First-principles data

Q: What does optB86b-vdW on r2SCAN geometries give for Cd migration by the vacancy mechanism in NiSi2 (Fm-3m) (on Si's site, paired with a vacancy of Si) (remark: not checked against measurements)?
A: The vacancy–solute binding energy, positive for attraction is -0.19 eV.

Task: estimate the harmonic transition-state theory on r2SCAN+rVV10//rev-vdW-DF2 result for the reaction Al(C2H5)2(Cp)* → Al(C2H5)2* + (Cp)* on Al-terminated RuAl(100) (remark: the same calculation in rev-vdW-DF2 missed its lab check on barriers; an adsorbate's ring lies on the surface, and has nearly left its metal).
Answer: base-10 logarithm of the forward reaction rate constant in s⁻¹ at 200 °C 9.4, base-10 logarithm of the forward reaction rate constant in s⁻¹ at 300 °C 10.1 and base-10 logarithm of the forward reaction rate constant in s⁻¹ at 400 °C 10.6

Task: estimate the HSE06 on r2SCAN geometries result for an In atom (neighbours O at 2.07, 2.08, 2.09 and 2.31 Å; H at 1.83 Å; nearest metal In at 3.28 Å; 1.83 Å from the defect) at an O vacancy holding one H (charge -1; as H on metal; the missing O was bonded to 3 In and 1 Ga; nearest metals Ga at 1.7 Å, In at 2.0 Å, In at 2.4 Å, In at 2.7 Å and In at 2.9 Å) in amorphous In-Ga oxide (In:Ga = 1:1) (remark: such values missed their lab check, which had only other elements; a learned potential made the glass; the structure isn't a minimum in HSE06; it may ionize in a larger cell; metals trap two of the electrons, and in HSE06 such forms are almost never as stable as charge +1).
Answer: nuclear quadrupole interaction constant C_Q(¹¹⁵In) -196 MHz and electric-field-gradient (EFG) asymmetry η 0.89

Task: estimate the r2SCAN+rVV10//rev-vdW-DF2 result for the H-transfer step from adsorbed SiH(CH3)2 to the Pt(111) surface, SiH(CH3)2* → Si(CH3)2* + H* (remark: not checked against measurements).
Answer: reaction energy for separately adsorbed reactants and products -1.30 eV

Q: What does rev-vdW-DF2 give for c-CH(SiI2)CHCHCHCH adsorbed on HfSi(210) with Si termination (cell axes b < c < a)?
A: The d(I_ads–Hf_surf), shortest is 2.98 angstrom, the d(Si_ads–Hf_surf), shortest is 2.59 angstrom, the d(C_ads–Hf_surf), shortest is 2.64 angstrom, the longest iodine-silicon bond length in the adsorbate is 2.79 angstrom, the internal Si-C bond length of the adsorbate is 2.00 angstrom and the maximum C–C bond distance in the adsorbate is 1.48 angstrom.

Q: What does rev-vdW-DF2 give for the band of the scissor of NH2 bonded to Si (mixed with the scissor of NH2 bonded to Hf and Si; the higher in wavenumber of 2 such; one mode per cell) at the reacting site after the step N-H* + Hf(NMe2)4 → N-Hf(NMe2)3* + HNMe2 on β-Si3N4(10-10) surface terminated with 4.5 NH2 and 4.5 NH per nm² (1.3 nm² supercell) (remark: such values missed their lab check in r2SCAN+rVV10; the product may have lower forms)?
A: The vibrational frequency in the harmonic approximation is 1554 cm^-1.

Task: estimate the r²SCAN result for N vacancy close to the Si(001)/Si2N2O interface (0.2 Å on the Si side of interface 1, site bonded to 3 Si atoms) (remark: one site in one model; shallow levels aren't counted; the defect moves or rebonds away from this site).
Answer: stable charge state at the Si VBM 1 e and stable defect charge at the n-type limit of the Si gap (E_F = E_CBM) -1 e

Q: What does r2SCAN+rVV10 give for a Ge dangling bond back-bonded to three Ge atoms near the Al2O3/Ge(001) interface (0.6 Å into the Ge from interface 2, the lower (001) face of Ge against Al2O3, total charge 0, reaction: among the atoms of Ge• + HCl, a step that breaks O-Al, Al-Cl, O-H and Al-Cl and forms Ge-Cl, Ge-H and Al-O) (remark: one path at one site in one model; a more direct path may be much lower; more than one step, with one saddle converged; not checked against measurements)?
A: The energy at the top of the minimum-energy path relative to the unreacted neutral dangling bond and isolated HCl is 1.15 eV.

Task: estimate the DD-PBE0 on HSE06 geometries result for a complex of vanadium replacing Si and Al replacing Si in 4H-carborundum (4H polytype, charge -1, spin 1/2, on the hexagonal site of Si and the quasi-cubic site of Si, about Cs symmetry, nucleus: C with 3 Si at 1.87 Å and 1 V at 1.97 Å, 1.97 Å from the atom with the most spin, mean of 2 alike).
Answer: isotropic ¹³C hyperfine coupling constant -15.9 MHz, b(¹³C) (where A∥ = a + 2b) 0.84 MHz and net unpaired spin inside the atomic Voronoi polyhedron -0.008 electrons

Q: What does r²SCAN give for a (1 1 1)-oriented surface of gallium monophosphide (F-43m, no. 216) (Ga atom 0.66 Å below the topmost atom on the P-terminated side of a relaxed 18.9 Å thick (1×1) slab, other side Ga-terminated, cleaved between planes 2.36 Å apart) (remark: may depend on the slab's thickness)?
A: The outward relaxation relative to the bulk-terminated position is 0.07 angstrom, the displacement parallel to the surface from the ideal bulk site is 0.00 angstrom, the partial charge from Bader analysis is 0.89 e, the nearest Ga–P separation is 2.322 angstrom and the on-site magnetic moment m is 0.00 μB.

Q: What does GGA-PBEsol give for La migration by the interstitial mechanism in α-quartz GeO2 (P3121) (path: the lowest for long-range travel along one line, charge +3) (remark: not checked against measurements)?
A: The E_mig is 0.39 eV.

Task: estimate the ωB97M-V/SMD//B3LYP-D4 result for the aqueous cleavage of the Ge-Ge bond of Ge(OGeH3)(GeH3)2-GeH3 (a cluster model of germanium under its native oxide) by water (microsolvated by 3 additional waters, in pure water, associative channel) (remark: this method missed its lab check; ωB97M-V's barriers for Ge and SiGe are far above those from measured etch rates).
Answer: gas-phase electronic energy term in the Gibbs free energy barrier ΔG‡ at 25 °C 114.3 kJ/mol, implicit solvation term in ΔG‡ (25 °C) -24.1 kJ/mol, contribution of the zero-point energy change to the free energy of activation at 25 °C 1.6 kJ/mol, thermal correction to ΔH‡ at 25 °C (ZPE not included) -3.1 kJ/mol and entropic component of the activation free energy (−TΔS, 25 °C) 53.7 kJ/mol

Task: estimate the ωB97X-D3(BJ) result for the initial complex of ScHCl2 with BH3 on the gas-phase ligand-exchange pathway to ScH2Cl + BH2Cl (spin singlet).
Answer: order of the additional hydrogen-boron bond between the two reacting species from Mayer analysis 0.67 and Hirshfeld charge of the first reactant fragment 0.18 e

Task: estimate the r²SCAN result for the 13 O atoms (those within 4 Å of the defect) at an O vacancy (charge 0; the missing O was bonded to 1 In, 2 Ga and 1 Zn; nearest metals Ga at 1.5 Å, Zn at 1.8 Å, In at 2.3 Å, Ga at 2.8 Å and Zn at 3.1 Å) in amorphous In-Ga-Zn oxide (In:Ga:Zn = 1:4:1) (remark: not checked against measurements; a learned potential made the glass).
Answer: initial-state ⟨E_B(defect) − E_B(no defect)⟩ for the O 1s level of the same atoms 0.05 eV

Task: estimate the HSE06-D3(BJ)//r2SCAN+rVV10 result for the reaction O-H* + InMe2(dmp) → O-InMe(dmp)* + CH4 (first ligand exchange; dmp = 3-dimethylaminopropyl) on hydroxylated wurtzite ZnO(0001), with 5.6 bridging OH per nm² (1.08 nm² cell) (remark: r2SCAN+rVV10 missed its lab check on barriers; the polar slab has an unscreened field).
Answer: E_a from an intermediate 1.05 eV, TS energy vs. separated reactants -0.88 eV and E_a,rev (from adsorbed products) 1.09 eV

Q: What does r²SCAN give for an O atom (bonded to 2 In and 1 Zn; to 2 In and 2 Zn without the defect; 1.67 Å from the defect) at interstitial H (charge -1; as a hydroxyl; nearest metals Zn at 2.5 Å, Zn at 2.6 Å, Zn at 2.6 Å, Zn at 2.6 Å and In at 2.7 Å) in amorphous phase of In-Ga-Zn-O with 1:1:2 cation stoichiometry (remark: such values missed their lab check; a learned potential made the glass; it may ionize in a larger cell; metals trap two of the electrons, and in HSE06 such forms are almost never as stable as charge +1; includes a lasting rearrangement of the glass)?
A: The ¹⁷O NMR quadrupolar coupling parameter C_Q is 2.65 MHz and the electric-field-gradient (EFG) asymmetry η is 0.85.

Q: What does DD-PBE0 on HSE06 geometries give for Sn on Si's site next to interstitial Ni in diamond cubic Si (Fd-3m) (charge +1, spin 1/2, about Cs symmetry, nucleus: Si with 1 Ni at 2.26 Å and 4 Si at 2.34 to 2.47 Å, 2.26 Å from the atom with the most spin) (remark: sensitive to the k-mesh; the isotropic part lacks core polarization)?
A: The Fermi-contact hyperfine coupling a for silicon-29 is -4.49 MHz and the anisotropic ²⁹Si hyperfine constant b (A∥ = a + 2b) is -7.88 MHz.

Q: What does r2SCAN ΔSCF on r2SCAN+rVV10 geometries give for a C atom (bonded to H and 2 C) of intact adsorbed hexafluoroacetylacetone (enol) on clean monoclinic HfO2(001) slab (at a coverage of 0.95/nm²) (remark: its lab check passed, but had no case like this; the surface is metastable, as it has a lower form; at best metastable, as a reacted form is lower; a bond of the surface opens)?
A: The E_B(C 1s) (adsorbate-free surface E_vac = 0, calibrated to one experimental line) is 290.40 eV.

Task: estimate the r2SCAN molecular dynamics result for a struck Te lattice atom in diantimony tritelluride (tetradymite structure, 6 bonded Sb neighbours, 140-atom simulation cell, 0 K, lattice from r2SCAN+rVV10, PKA velocity along [0.61 -1 0.39 -0.08], misaligned 37° from the nearest bond direction, straight-line closest approach 1.6 Å to the Te atom 4.0 Å downstream).
Answer: maximum kinetic energy of any atom other than the PKA at a recoil energy of 6.91 eV 1.2 eV, maximum kinetic energy of any atom other than the PKA at a recoil energy of 9.95 eV 1.8 eV, maximum kinetic energy of any atom other than the PKA at a recoil energy of 11.9 eV 2.1 eV, maximum kinetic energy of any atom other than the PKA at a recoil energy of 14.3 eV 2.4 eV, maximum kinetic energy of any atom other than the PKA at a recoil energy of 17.2 eV 2.8 eV and maximum kinetic energy of any atom other than the PKA at a recoil energy of 18.8 eV 3.1 eV

Task: estimate the r²SCAN result for F on S's site next to O on S's site in 2H-MoS2 (P63/mmc) (2H polytype, at the measured lattice, charge +1, C3v symmetry, local vibrational mode: the 3rd highest of 3, mostly of atoms other than the defect's O and F, in a phonon gap) (remark: its lab check passed, but had no case like this).
Answer: vibrational frequency in the harmonic approximation 258 cm^-1 and harmonic vibrational frequency with ¹⁸O substituted for ¹⁶O at the defect O atom 257 cm^-1

Q: What does HSE06 on r2SCAN geometries give for AlP:Mg (F-43m, [Mg] = 1.5×10²¹ cm⁻³, 6.25% of the Al sublattice) (periodic dopants in charge state q = 0, undoped lattice parameters from r2SCAN, w/o SOC) (remark: this method missed its lab check)?
A: The computed band-gap change ΔE_g for jellium hole doping of the pure host to the same carrier concentration is 0.023 eV, the hole effective mass from the plasma frequency (undoped host in jellium, same p) is 0.637 m0 and the bare plasma energy of the undoped host with the same number of holes in jellium is 1.81 eV.

Task: estimate the ωB97X-V result for the transition state for the gas-phase protolysis reaction WH2(O)F2 + H2 → WH3(O)F + HF (singlet reaction channel).
Answer: W-F distance (breaking bond) 2.17 angstrom, Mayer bond order of the breaking W–F bond 0.42, breaking H-H bond distance 1.03 angstrom, breaking H···H Mayer bond order 0.37, length of the developing tungsten–hydrogen bond 1.84 angstrom and Mayer bond order of the developing tungsten–hydrogen bond 0.56

Task: estimate the HISS result for interstitial hydrogen in amorphous indium tungsten zinc oxide (In:W:Zn = 3:1:2) (remark: a learned potential made the glass; the activation energy is too high, to judge by measurements on In-Ga-Zn oxides).
Answer: standard deviation across samples of the long-range diffusion barrier starting from the lowest-energy site, charge +1 0.18 eV

Q: What does HSE06-D3(BJ)//r2SCAN+rVV10 give for the reaction AlCH3(g) + H* → AlH(CH3)* (insertion in a surface bond) at a surface N atom on AlN (000-1) surface, H-covered (three in four outer atoms covered by H, A = 1.00 nm²) (remark: its k-points omit Γ, so the gap may be too wide)?
A: The computed thin-slab band gap including surface states before the reaction is 4.06 eV, the vacuum-aligned highest occupied eigenvalue of the initial slab is -4.77 eV, the E_LUMO − E_vac of the slab before reaction is -0.71 eV, the computed thin-slab band gap including surface states at the transition state is 2.73 eV and the computed energy gap of the thin slab including surface states with the products bound to the surface is 4.54 eV.